Calculated properties

ωB97M-V/SMD//B3LYP-D4 run on aqueous SiF2-NH in the ring SiF2NH(SiH2NH), starting species, no attack yet on the dash-marked bond finished: Si-N Wiberg bond order (bond to the leaving group) = 0.81, intrinsic atomic orbital charge on the central Si = 1.96 e, intrinsic atomic orbital charge on the leaving N = -1.22 e, HOMO energy = -9.941 eV, LUMO energy (may be a diffuse state) = 0.866 eV
ωB97M-V/SMD//B3LYP-D4 run on fourth transition state in the aqueous cleavage of the Si-N bond of SiF3-NHSi(OH)3 (a cluster model of silicon nitride) by acid hydrolysis with H3O⁺, 3 further explicit waters, etchant at 1 mol/L, associative path; at this point: Si-N breaks finished: Si-N Wiberg bond order (bond to the leaving group) = 0.15, intrinsic atomic orbital charge on the central Si = 2.08 e, intrinsic atomic orbital charge on the leaving N = -1.02 e
ωB97M-V/SMD//B3LYP-D4 run on intermediate 2 for F⁻-mediated cleavage of the Si–N bond of Si(OH)3–NHSiH3, a cluster model of silicon nitride, in water, 2 further explicit waters, etchant at 1 mol/L, associative path; at this point: adduct finished: Si-N Wiberg bond order (bond to the leaving group) = 0.40, intrinsic atomic orbital charge on the central Si = 1.89 e, intrinsic atomic orbital charge on the leaving N = -0.97 e, Si-F Wiberg bond order (new bond) = 0.51
ωB97M-V/SMD//B3LYP-D4 run on first saddle point on the aqueous acid-hydrolysis path with H3O⁺ for Si-N bond cleavage in the SiCN model cluster SiF3-NHCH3, 3 further explicit waters, etchant at 1 mol/L, associative path; at this point: Si-O forms finished: Si-N Wiberg bond order (bond to the leaving group) = 0.64, intrinsic atomic orbital charge on the central Si = 2.13 e, intrinsic atomic orbital charge on the leaving N = -0.71 e, Si-O Wiberg bond order (forming bond) = 0.04
ωB97M-V/SMD//B3LYP-D4 run on the first intermediate in the aqueous cleavage of the Si-N bond of Si(OH)3-NHSi(NH2)3 (a cluster model of silicon nitride) by OH⁻, 3 further explicit waters, etchant at 1 mol/L, associative path; at this point: adduct finished: Si-N Wiberg bond order (bond to the leaving group) = 0.71, intrinsic atomic orbital charge on the central Si = 1.81 e, intrinsic atomic orbital charge on the leaving N = -1.19 e
ωB97M-V/SMD//B3LYP-D4 run on fifth intermediate in the aqueous cleavage of the Si-N bond of Si(OSiH3)(NH2)2-NHSiH3 (a cluster model of silicon oxynitride) by H2F3⁻, 3 further explicit waters, etchant at 1 mol/L, associative path; at this point: adduct finished: Si-N Wiberg bond order (bond to the leaving group) = 0.41, intrinsic atomic orbital charge on the central Si = 1.81 e, intrinsic atomic orbital charge on the leaving N = -0.92 e
ωB97M-V/SMD//B3LYP-D4 run on the third transition state in the aqueous cleavage of the Si-N bond of Si(OH)3-NHSi(OH)3 (a cluster model of silicon nitride) by OH⁻ with N(CH3)4⁺, 3 further explicit waters, etchant at 1 mol/L, its parts already together, associative path; at this point: Si-N breaks finished: Si-N Wiberg bond order (bond to the leaving group) = 0.21, intrinsic atomic orbital charge on the central Si = 1.89 e, intrinsic atomic orbital charge on the leaving N = -0.99 e
ωB97M-V/SMD//B3LYP-D4 run on second TS of Si-N bond scission by the HF2⁻ ion in aqueous solution (SiF3-N(SiH3)2 cluster model of silicon nitride), 1 further explicit water, etchant at 1 mol/L, associative path; at this point: Si-O forms and 2 H transfers finished: Si-N Wiberg bond order (bond to the leaving group) = 0.64, intrinsic atomic orbital charge on the central Si = 1.99 e, intrinsic atomic orbital charge on the leaving N = -1.29 e, Si-O Wiberg bond order (forming bond) = 0.07
ωB97M-V/SMD//B3LYP-D4 run on Si(OH)3-NH2 cluster (model of Si3N4) at the intermediate of aqueous Si-N bond cleavage by HF, 6 further explicit waters, etchant at 1 mol/L, associative path; at this point: adduct finished: Si-N Wiberg bond order (bond to the leaving group) = 0.42, intrinsic atomic orbital charge on the central Si = 1.90 e, intrinsic atomic orbital charge on the leaving N = -0.76 e, Si-F Wiberg bond order (new bond) = 0.51
ωB97M-V/SMD//B3LYP-D4 run on first intermediate in the aqueous cleavage of the Si-N bond of SiF2-NH in the ring SiF2NH(SiH2NH) (a cluster model of silicon nitride) by H3PO4, 3 further explicit waters, etchant at 1 mol/L, associative path; at this point: adduct finished: Si-N Wiberg bond order (bond to the leaving group) = 0.70, intrinsic atomic orbital charge on the central Si = 1.89 e, intrinsic atomic orbital charge on the leaving N = -1.17 e, Si-O Wiberg bond order (new bond) = 0.38
ωB97M-V/SMD//B3LYP-D4 run on third intermediate of the wet etch of Si₃N₄ by aqueous OH⁻, for cleavage of the Si-N bond of the cluster Si(NH2)3-NH2, 6 further explicit waters, etchant at 1 mol/L, associative path; at this point: adduct finished: Si-N Wiberg bond order (bond to the leaving group) = 0.32, intrinsic atomic orbital charge on the central Si = 1.72 e, intrinsic atomic orbital charge on the leaving N = -0.78 e, Si-O Wiberg bond order (new bond) = 0.63
ωB97M-V/SMD//B3LYP-D4 run on second TS of Si-N bond scission by the OH⁻ ion in aqueous solution (Si(OH)3-NHSiH3 cluster model of silicon nitride), 1 further explicit water, etchant at 1 mol/L, associative path; at this point: H transfer finished: Si-N Wiberg bond order (bond to the leaving group) = 0.46, intrinsic atomic orbital charge on the central Si = 1.84 e, intrinsic atomic orbital charge on the leaving N = -1.04 e
ωB97M-V/SMD//B3LYP-D4 run on second transition state in the aqueous cleavage of the Si-N bond of Si(NHSiH3)F2-NHSiH3 (a cluster model of silicon nitride) by F⁻ with NH4⁺, 3 further explicit waters, etchant at 1 mol/L, its parts already together, associative path; at this point: H transfer finished: Si-N Wiberg bond order (bond to the leaving group) = 0.59, intrinsic atomic orbital charge on the central Si = 1.93 e, intrinsic atomic orbital charge on the leaving N = -1.04 e